| Formula | Symmetry | Functional | Result |
|---|---|---|---|
| ErPt | Cmcm | r²SCAN | density 14.17 g/cc; signed distance to the hull of all other phases (positive above) 10 meV/atom; D(E$_{F}$) 0.61 per eV per atom |
| MgHfN$_{2}$ | R$\bar{3}$m | r²SCAN | density 8.54 g/cc; signed distance to the hull of all other phases (positive above) 13 meV/atom; E$_{coh}$ 6.08 eV/atom |